Simulation summary

crystal & space group & system & functional & remark & result \\
\hline
Ge dangling bond back-bonded to three Ge atoms near the Al$_2$O$_3$/Ge(001) interface & - & 0.6 Å into the Ge from interface 2, the lower (001) face of Ge against Al2O3, total charge 0, reaction: among the atoms of Ge• + HCl, a step that breaks O-Al, Al-Cl, O-H and Al-Cl and forms Ge-Cl, Ge-H and Al-O & r²SCAN+rVV10 & one path at one site in one model; a more direct path may be much lower; more than one step, with one saddle converged; not checked against measurements & energy of the transition state relative to the neutral dangling bond alone and HCl in the gas 1.15 eV \\
cubic CdTe & - & Cd-on-Te antisite, charge +2, atom: Te with 4 Cd at 2.77 to 2.88 Å, 4.7 Å from the defect & PBEsol ΔSCF on r²SCAN geometries & such values missed their lab check, which had only other elements & core-level Te 3d binding-energy shift (relative to the perfect crystal) 0.53 eV \\
amorphous Ga-Zn oxide (Ga:Zn = 5:1) & - & Ga atom (neighbours O at 1.83, 1.84, 1.86 and 1.87 Å; nearest metal Ga at 2.88 Å; 2.1 Å from the defect) at an O vacancy (charge +2; the missing O was bonded to 4 Ga; nearest metals Ga at 2.0 Å, Ga at 2.1 Å, Ga at 2.3 Å, Ga at 2.4 Å and Ga at 3.6 Å) & LAK on r²SCAN geometries & such values missed their lab check; a learned potential made the glass & quadrupole coupling C_Q of ⁷¹Ga 15.5 MHz; field-gradient asymmetry η 0.72 \\
a free-standing (001) film of 6 cation layers cut from polar orthorhombic (Pca21) ZrO2 & - & polar axis c, with 1 HCl taken up on each face per 27 Å² cell, faces named by its polarization as cut & r²SCAN+rVV10 & not checked against measurements; the film left that phase as it relaxed, and what it became depends on the search & excess energy per surface area (mean of both faces, relative to the crystal and free HCl at 0 K) 0.440 J/m²; energy relative to the bulk monoclinic (P21/c) phase and free HCl at 0 K 156.8 meV per cation \\
WC & P$\bar{6}$m2 & free-standing (0001) slab, 1.28 nm thick,, 9 atomic layers, W-terminated on both sides, ordered F adlayer of 6.8 atoms/nm² on the top surface & r²SCAN & - & height of F above the film's highest atom 1.40 Å; shortest distance from adsorbed F to W 2.21 Å; shortest distance from adsorbed F to C 2.74 Å \\
bare NiAl(110) surface & - & ordered monolayer of the phosphonic acid C7H9O3P (R-PO(OH)2 → RPO3H* + ½ H2, R = benzyl), 4.33 molecules per square nanometre, with 2 in the computational cell & rev-vdW-DF2 & this kind of calculation missed its lab check; such tilts were far too large & mean tilt of the tails from the surface normal 37.5 degrees \\
the reaction Rh(cod)(Cp)* → Rh(cod)* + (Cp)* on Rh(211) precovered with 1.1 (Cp) per nm² & - & 1.78 nm² cell, cod: 1,5-cyclooctadiene & harmonic transition-state theory on optB88-vdW//rev-vdW-DF2 & the same calculation in rev-vdW-DF2 missed its lab check on clean surfaces' barriers; may be too fast, as any rise to the separated fragments isn't counted & log10 of the reaction probability per collision from the gas (300 °C, if the layer doesn't block it) 0.0 \\
a free-standing (0001) film of 4 cation layers cut from hexagonal (P-3m1) La2O3 & - & indexed on a 3.9 × 3.9 × 6.1 Å cell, 2×2 cell, with 3 × (O replaced by NH) on each face per 53 Å² cell & r²SCAN+rVV10 & not checked against measurements & spacing between cation layers 1 and 2 (counted from the surface, mean of both faces) 3.016 Å; spacing between cation layers 2 and 3 (counted from the surface, mean of both faces) 3.101 Å \\
bare GaN(10-10) & - & reaction SiH3(NiPr2) → SiH3* + NiPr2* (dissociative adsorption), lateral cell size 0.99 nm² & rev-vdW-DF2//r²SCAN+rVV10 & not checked against measurements & adsorption energy before reaction (negative if bound) -1.17 eV \\
amorphous SiO2 with 1.4 free OH per nm² & - & etch step (*O)3Si(OH) + HF(g) + H2O(g) → (*O)3SiF + H2O(g) + H2O(g) (HF replacing OH, with H2O as the proton's relay), at the Si that starts bonded to O at 1.62, O at 1.63, O at 1.65 and O at 1.66 Å, whose 1.62 Å bond breaks, 1.45 nm² cell & rev-vdW-DF2//r²SCAN+rVV10 & not checked against measurements; one patch of a glass that a learned potential made; one site of one small amorphous model; the surface is metastable, as it has a lower form & co-adsorption energy of both molecules before reaction (negative if bound) -1.24 eV; reaction energy (from the separated reactants to the separated products) -0.36 eV; reaction energy (from the separated reactants to the adsorbed products, before desorption) -1.05 eV; desorption energy of both gaseous products 0.68 eV \\
α-Al2O3 & R-3c & C on O's site next to Y on Al's site, charge +3, spin 1/2, about C1 symmetry, nucleus: Al with 5 O at 1.83 to 1.99 Å and 1 C at 2.19 Å, 2.19 Å from the atom with the most spin & HSE06 & the isotropic part lacks core polarization & isotropic ²⁷Al hyperfine coupling a 6.02 MHz; axial ²⁷Al hyperfine coupling b (A∥ = a + 2b) 4.93 MHz \\
h-BN & P63/mmc & C on B's site next to Mg on B's site, at the measured lattice, charge 0, atom: Mg with 4 N at 1.88 to 2.20 Å, part of the defect & PBEsol ΔSCF on r²SCAN geometries & such values missed their lab check, which had only other elements; the frozen core may make Mg's shifts 10 to 20% too large & core-level Mg 2p binding-energy shift (relative to Mg on B's site at charge -1) 1.29 eV \\